Simulation summary

Ta4Nb5 (space group P-3m1), (10-10) surface, 12.0 Å film
functional: r²SCAN
density of states within about 0.2 eV of the Fermi level: 1.264 states/eV per atom

monoclinic rubidium potassium iron oxide Rb4K2Fe2O5 (space group Cm)
functional: r²SCAN
theoretical widest gap near the Fermi level: 1.882 eV
theoretical gap between filled and empty levels: 1.882 eV

tetragonal intermetallic La4YSn3 (1 0 0) surface (space group I4/mcm), t_film = 12.4 Å
functional: HSE06
work function: 3.14 eV

tetragonal intermetallic Mg3Ru (space group I4/mmm), neutral vacant Mg site (VMg) (site 3 of 3), Ru-rich limit, 32-atom supercell
functional: r²SCAN
defect formation energy: 1.24 eV

orthorhombic ordered Hg0.2Zn0.8S0.6Se0.4 (space group Imm2), neutral vacant Zn site (VZn) (site 4 of 4), simulation box of 30 atoms
functional: HSE06
theoretical widest gap near the Fermi level: 1.957 eV
theoretical gap between filled and empty levels: 0.000 eV

tetragonal titanium tungsten boride Ti2WB2 (1 0 0) surface (space group P4/mbm), t_film = 9.0 Å
functional: LDA
density of states within about 0.2 eV of the Fermi level: 0.662 states/eV per atom

VBiO3 (space group Pnma), (100) surface, 8.4 Å film
functional: r2SCAN+rVV10
net moment: 0.40 μB/atom

tetragonal intermetallic Pd12In3Sn (space group P4/mmm), Ge-on-In substitution (GeIn) (site 1 of 2), on 1 of 6 sublattice sites
functional: r²SCAN
substitution energy: 0.58 eV